| Formula | Symmetry | Functional | Result |
|---|---|---|---|
| cuprostibite (Cu2Sb) | - | r²SCAN | mean Cu on-site force constant 71 N/m; mean Sb on-site force constant 104 N/m |
| KLuP2O7 | P2_1/c | r²SCAN | mean K on-site force constant 25 N/m; mean Lu on-site force constant 272 N/m; mean P on-site force constant 1037 N/m; mean O on-site force constant 361 N/m |
| CdBeS2 | Pna2_1 | r²SCAN | mean Cd on-site force constant 102 N/m; mean Be on-site force constant 124 N/m; mean S on-site force constant 154 N/m |
| BPSe4 | I222 | r²SCAN+rVV10 | mean B on-site force constant 208 N/m; mean P on-site force constant 304 N/m; mean Se on-site force constant 151 N/m |
| GaTi4N3 | P6_3/mmc | r²SCAN | mean Ga on-site force constant 103 N/m; mean Ti on-site force constant 252 N/m; mean N on-site force constant 259 N/m |
| InGeNbO6 | P42nm | r²SCAN | mean In on-site force constant 273 N/m; mean Ge on-site force constant 373 N/m; mean Nb on-site force constant 452 N/m; mean O on-site force constant 233 N/m |
| BaCo2V2O8 | I4_1/acd | r²SCAN+U | mean Ba on-site force constant 95 N/m; mean Co on-site force constant 159 N/m; mean V on-site force constant 768 N/m; mean O on-site force constant 226 N/m |
| GdTa3O9 | C2/m | r²SCAN | mean Gd on-site force constant 179 N/m; mean Ta on-site force constant 485 N/m; mean O on-site force constant 237 N/m |
| K2YbMgBi2 | P-4m2 | r²SCAN+rVV10 | mean K on-site force constant 21 N/m; mean Yb on-site force constant 88 N/m; mean Mg on-site force constant 48 N/m; mean Bi on-site force constant 68 N/m |
| CsRb4K3I8 | R-3m | r²SCAN+rVV10 | mean Cs on-site force constant 36 N/m; mean Rb on-site force constant 26 N/m; mean K on-site force constant 22 N/m; mean I on-site force constant 26 N/m |
| Ca5Al2P6 | Pbam | r²SCAN | mean Ca on-site force constant 84 N/m; mean Al on-site force constant 148 N/m; mean P on-site force constant 125 N/m |
| MgTaV2O6 | P1 | r²SCAN+U | mean Mg on-site force constant 159 N/m; mean Ta on-site force constant 444 N/m; mean V on-site force constant 268 N/m; mean O on-site force constant 212 N/m |
| double perovskite LiBa2ReO6 | - | r²SCAN | mean Li on-site force constant 33 N/m; mean Ba on-site force constant 102 N/m; mean Re on-site force constant 738 N/m; mean O on-site force constant 201 N/m |
| Tl2PtCl6 | Fm-3m | r²SCAN+rVV10 | mean Tl on-site force constant 19 N/m; mean Pt on-site force constant 439 N/m; mean Cl on-site force constant 93 N/m |
| IrSbS | Pca21 | r²SCAN | mean Ir on-site force constant 279 N/m; mean Sb on-site force constant 252 N/m; mean S on-site force constant 190 N/m |
| Ba2OI2 | Ibam | r²SCAN+rVV10 | mean Ba on-site force constant 85 N/m; mean O on-site force constant 92 N/m; mean I on-site force constant 35 N/m |
| Ag3CrSe4 | P-43m | r²SCAN+rVV10 | mean Ag on-site force constant 73 N/m; mean Cr on-site force constant 180 N/m; mean Se on-site force constant 119 N/m |
| Ni3Ga7 | Im-3m | r²SCAN | mean Ni on-site force constant 151 N/m; mean Ga on-site force constant 96 N/m |
| MgZnNI | Pnma | r²SCAN | mean Mg on-site force constant 112 N/m; mean Zn on-site force constant 194 N/m; mean N on-site force constant 261 N/m; mean I on-site force constant 52 N/m |
| ScSbO4 | Cmmm | r²SCAN | mean Sc on-site force constant 260 N/m; mean Sb on-site force constant 553 N/m; mean O on-site force constant 231 N/m |
| ordered Mg0.25Hg0.75Se | I-42m | r²SCAN+rVV10 | mean Mg on-site force constant 95 N/m; mean Hg on-site force constant 67 N/m; mean Se on-site force constant 110 N/m |
| ordered W0.5Mo0.5 | Cmmm | r²SCAN | mean W on-site force constant 274 N/m; mean Mo on-site force constant 251 N/m |
| NdAl3(BO3)4 | R32 | r²SCAN | mean Nd on-site force constant 249 N/m; mean Al on-site force constant 307 N/m; mean B on-site force constant 637 N/m; mean O on-site force constant 374 N/m |
| Sr2FePdO6 | R-3 | r²SCAN+U | mean Sr on-site force constant 94 N/m; mean Fe on-site force constant 181 N/m; mean Pd on-site force constant 487 N/m; mean O on-site force constant 141 N/m |
| Y3AgO6 | P-1 | r²SCAN | mean Ag on-site force constant 389 N/m; mean Y on-site force constant 224 N/m; mean O on-site force constant 175 N/m |
| CeB2C | R-3m | r²SCAN | mean Ce on-site force constant 176 N/m; mean B on-site force constant 276 N/m; mean C on-site force constant 370 N/m |
| Ba2ZnSi2O7 | C2/c | r²SCAN | mean Ba on-site force constant 99 N/m; mean Zn on-site force constant 191 N/m; mean Si on-site force constant 732 N/m; mean O on-site force constant 280 N/m |
| SrMgGe | Pnma | r²SCAN | mean Sr on-site force constant 66 N/m; mean Mg on-site force constant 65 N/m; mean Ge on-site force constant 76 N/m |
| NiCu7 | Fm-3m | r²SCAN | mean Ni on-site force constant 134 N/m; mean Cu on-site force constant 128 N/m |
| CaNi3(CO3)4 | R32 | r²SCAN+U | mean Ca on-site force constant 124 N/m; mean Ni on-site force constant 195 N/m; mean C on-site force constant 901 N/m; mean O on-site force constant 416 N/m |
| Ca2BiSbO6 | R3 | r²SCAN | mean Ca on-site force constant 133 N/m; mean Bi on-site force constant 196 N/m; mean Sb on-site force constant 527 N/m; mean O on-site force constant 161 N/m |
| KLiThSe3 | Cmcm | r²SCAN+rVV10 | mean K on-site force constant 23 N/m; mean Li on-site force constant 54 N/m; mean Th on-site force constant 175 N/m; mean Se on-site force constant 87 N/m |